## K2NaLiSSe (Pmm2), -1% biaxial strain in the (100) plane
DFT-r2SCAN results
maximum distance from K to its first-shell neighbors: 3.476 Å
out-of-plane strain normal to (100): 0.624 %

## K2HfF4BrCl (Cm), at 3 GPa
DFT-r2SCAN results
maximum distance from K to its first-shell neighbors: 2.741 Å
volumetric strain: -11.94 %